Simulation summary

Task: estimate the M06-SX result for TaNb3P8 in P1 (remark: doubtful: it includes the strain energy of another functional's geometry).
Answer: mixing energy relative to NbP2 and TaP2 in the C2/m structure 0.021 meV per atom